Calculations on a 2D sheet of ZrReSe4 [C2/m] (layer count 2) with r2SCAN meta-GGA yield an electron work function of 5.54 eV.

With HSE06 hybrid DFT, we obtain for a slab cut parallel to the (100) plane of Ba2Ag (film thickness ~12 Å) an electron work function of 2.63 eV.

With DFT (PBEsol), we obtain for the (100) Y2ZrCo2 surface [Immm] (t_film = 7.5 Å) an electron work function of 3.26 eV.

With HSE06 hybrid DFT, we obtain for the (11-20) surface of Hf2AsP [R3m] (5.5 Å film) an electron work function of 4.21 eV.

Calculations on the (100) Pd4AuIn surface [C2/m] (t_film = 4.2 Å) with MGGAC yield an electron work function of 4.43 eV.

Calculations on the (110) Ta3Ag2 surface [I4/mmm] (t_film = 4.7 Å) with r2SCAN meta-GGA yield an electron work function of 4.36 eV.

With HSE06 hybrid DFT, we obtain for the (10-10) Sc3Pt2Sn3 surface [P-62m] (t_film = 6.4 Å) an electron work function of 3.91 eV.

With HSE06 hybrid DFT, we obtain for the (100) Hf2RuSi2 surface [P4/mbm] (t_film = 12.5 Å) an electron work function of 4.19 eV.

With HSE06 hybrid DFT, we obtain for the (10-10) La6RhCo surface [R-3] (t_film = 9.7 Å) an electron work function of 2.64 eV.

Calculations on the (001) Sr3Cu2Sn4 surface [C2/m] (t_film = 9.1 Å) with vdW-DF-cx yield an electron work function of 2.31 eV.

Calculations on the (101) Ru2PtGa3 surface [P4/mmm] (t_film = 8.6 Å) with v2-sregTM yield an electron work function of 4.13 eV.

Calculations on the (100) surface of Zr3SnN [Cmcm] (5.1 Å film) with DFT (PBEsol) yield an electron work function of 3.52 eV.

With TASK, we obtain for the (001) Cr2As surface [P4/nmm] (t_film = 18.7 Å) (remark: doubtful) an electron work function of 3.52 eV.

With HSE06 hybrid DFT, we obtain for a slab cut parallel to the (010) plane of VHf3NbC5 (≈9-Å-thick layer with the outermost Nb substituted by W, indices in the ordered crystal's lattice basis) an electron work function of 3.64 eV.

Calculations on a (100) film of CoSe2 (about 9 Å thick) with DFT-LDA yield an electron work function of 5.34 eV.

With HSE06 hybrid DFT, we obtain for the (110) MgAg2Zn surface [Fm-3m] (t_film = 6.8 Å) an electron work function of 4.21 eV.